DFT results

formula, system, method, remark, result
"silanol-terminated SiO2 (α-cristobalite, (101) face) with 4.9 single ≡Si–OH sites per nm²", "C atom (in C7H13HfN2; bonded to 3 H and N; one of 2 alike) of the adsorbed product of the step O-Hf(C5H5)(NMe2)2* + NH3 → O-Hf(C5H5)(NH2)(NMe2)* + HNMe2 (earlier: HfCp(NMe2)3 binds at O-H and loses NMe2 as HNMe2), coverage 0.61 × 10¹⁴ cm⁻²", PBEsol ΔSCF on r²SCAN+rVV10 geometries, not checked against measurements; the product may have lower forms, BE(C 1s) − BE(C 1s of C bound to 3 H and one N in gas-phase HfCp(NMe2)3) 0.43 eV
"hydroxylated α-Al2O3(0001), with 15.3 bridging OH per nm²", "C atom (in C3H8HfN; bonded to 2 H, N and C) of the adsorbed product of the step O-H* + (O)2Hf(NEtMe)2* → (O)3Hf(NEtMe)* + HNEtMe (earlier: Hf(NEtMe)4 binds at O-H and loses NEtMe as HNEtMe, then the grafted group loses NEtMe as HNEtMe to another O-H), coverage 0.73 per nm²", PBEsol ΔSCF on r²SCAN+rVV10 geometries, not checked against measurements; the product may have lower forms, "E_B(C 1s) − E_B(C 1s of C bonded to 2 H, N and C in gas-phase Hf(NEtMe)4) -1.03 eV"
O(2×2)/Ru(0001) surface with hcp-site O at 1/4 ML coverage, "C atom (bonded to H, 2 C and Ru; one of 5 alike) of intact adsorbed (2,4-dimethylpentadienyl)(ethylcyclopentadienyl)ruthenium, coverage 0.99 × 10¹⁴ cm⁻²", RPBE ΔSCF on r²SCAN+rVV10 geometries, not checked against measurements, "core-level C 1s binding-energy shift (relative to C bonded to H, 2 C and Ru in gaseous Ru(EtCp)(dmpd), 1.43, 1.43 and 2.18 Å from its heavy neighbours, after adding the adsorbate-free surface's work function) 0.19 eV"
"bare NiSi(010), in the setting Pnma, whose b is the shortest axis", "C atom (bonded to H and 2 C, and to Ni of the surface; one of 2 alike) of intact adsorbed benzene, coverage 0.89 per nm²", r²SCAN ΔSCF on r²SCAN+rVV10 geometries, "not checked against measurements; the thin slab distorts; the surface is metastable, as it has a lower form", "core-level C 1s binding-energy shift (relative to C bonded to H and 2 C in gaseous C6H6, after adding the adsorbate-free surface's work function) -1.12 eV; initial-state part of the C 1s shift (relative to C bonded to H and 2 C in gaseous C6H6, after adding the adsorbate-free surface's work function) 1.63 eV; final-state (screening) part of the C 1s shift (relative to C bonded to H and 2 C in gaseous C6H6, after adding the adsorbate-free surface's work function) -2.75 eV"
"bare Si(100), with buckled dimers (p(2×2))", "C atom (in C3H8N; bonded to 3 H and C) of the adsorbed product of the step Hf(NEtMe)4 → Hf(NEtMe)3* + NEtMe*, coverage 0.85 per nm²", HSE06 ΔSCF on r²SCAN+rVV10 geometries, not checked against measurements; the product may have lower forms, BE(C 1s) − BE(C 1s of C bonded to 3 H and one C in Hf(NEtMe)4 gas) -0.28 eV
bare Mo(110) surface, "C atom (in C2H6Si; bonded to 3 H and Si) of the adsorbed product of the step SiMe3* → SiMe2* + Me* (earlier: SiMe3(NMe2) dissociates at its bond to NMe2), coverage 0.89 × 10¹⁴ cm⁻²", RPBE ΔSCF on r²SCAN+rVV10 geometries, not checked against measurements; the product may have lower forms, C 1s core-level shift vs. C bound to 3 H and Si in gas-phase DMATMS after adding the work function of the adsorbate-free surface -1.25 eV
bare monoclinic HfO2(-111), "C atom (bonded to 3 H and In, and to Hf of the surface) of intact adsorbed InMe3, coverage 0.76 per nm²", r²SCAN ΔSCF on r²SCAN+rVV10 geometries, not checked against measurements, C 1s core-level shift relative to C bonded to 3 H and In in gas-phase InMe3 -0.77 eV; initial-state part of the C 1s shift (relative to C bonded to 3 H and In in gaseous InMe3) 0.47 eV; final-state (screening) part of the C 1s shift (relative to C bonded to 3 H and In in gaseous InMe3) -1.24 eV
clean NiAl(110) slab, "C atom (in CO; bonded to O, and to Ni of the surface) of reacted CO2 (split into O (on Al and Ni) and CO (on Ni)), coverage 1.08 × 10¹⁴ cm⁻²", RPBE ΔSCF on r²SCAN+rVV10 geometries, not checked against measurements; other products may be lower, E_B(C 1s) + Φ(adsorbate-free surface) − E_B(C 1s of C bonded to 2 O in gas-phase CO2) -6.55 eV